Within PET-OMAD-S (machine-learned potential), Sc5GeSe5 (space group C2/m, no. 12) is found to have a volume per atom of 21.4 Å^3/atom. Within HSE06, the (1 0 1) facet of Zr3NbCu2 (space group P4/mmm, no. 123) (9.3 Å thick layer) is found to have a work function Φ of 3.57 eV.